First-principles data

PBE0-D3(BJ)//ωB97X-D3(BJ) gives gaseous RhCp (name: (cyclopentadienyl)rhodium) (remark: not checked against measurements) a vertical ionization energy of 6.72 eV, an adiabatic ionization energy of 6.54 eV, a vertical electron affinity of 0.60 eV, an adiabatic electron affinity of 0.63 eV and an anion vertical detachment energy of 0.66 eV.

B2GP-PLYP-D3(BJ)//ωB97X-D3(BJ) predicts that gaseous MoCl5(SMe) (name: pentachloro(methanethiolato)molybdenum) (remark: not checked against measurements) has a vertical ionization energy of 8.43 eV, an adiabatic ionization energy (the cation is rearranged) of 7.80 eV and a vertical electron affinity of 3.14 eV.

PBE0-D3(BJ)//ωB97X-D3(BJ) predicts that gaseous YCl3(OH2) (name: aquatrichloroyttrium) (remark: not checked against measurements) has a vertical ionization energy of 10.50 eV, an adiabatic ionization energy of 9.83 eV, a vertical electron affinity of 0.64 eV, an adiabatic electron affinity of 0.83 eV and an anion vertical detachment energy of 1.48 eV.

B2GP-PLYP-D3(BJ)//ωB97X-D3(BJ) gives gaseous GeMe3(NHMe) (name: trimethyl(methylamino)germane) (remark: not checked against measurements) a vertical ionization energy of 8.35 eV and an adiabatic ionization energy of 7.68 eV.

PBE0-D3(BJ)//ωB97X-D3(BJ) gives gaseous InMe(NH2) (name: amido(methyl)indium) (remark: not checked against measurements) a vertical ionization energy of 7.32 eV, an adiabatic ionization energy of 6.21 eV and a vertical electron affinity of 0.97 eV.

ωB97M-V//ωB97X-D3(BJ) predicts that gaseous SrBr2 (name: strontium dibromide) (remark: not checked against measurements) has a vertical ionization energy of 9.79 eV, an adiabatic ionization energy of 8.76 eV, a vertical electron affinity of 0.87 eV, an adiabatic electron affinity of 1.06 eV and an anion vertical detachment energy of 1.19 eV.

PBE0-D3(BJ)//ωB97X-D3(BJ) gives gaseous TaH2F3 (name: trifluorodihydridotantalum) (remark: not checked against measurements) a vertical ionization energy of 11.76 eV, an adiabatic ionization energy (the cation is rearranged) of 8.97 eV, a vertical electron affinity of 0.55 eV, an adiabatic electron affinity of 1.26 eV and an anion vertical detachment energy of 2.31 eV.

B2GP-PLYP-D3(BJ)//ωB97X-D3(BJ) predicts that gaseous ZrHCl3 (name: trichlorohydridozirconium) (remark: not checked against measurements) has a vertical ionization energy of 11.28 eV, an adiabatic ionization energy (the cation is rearranged) of 9.92 eV, a vertical electron affinity of 0.90 eV, an adiabatic electron affinity of 1.40 eV and an anion vertical detachment energy of 1.88 eV.